LiLaTiO4 in P4/nmm, #129 | HSE | formation energy: -3.18 eV per atom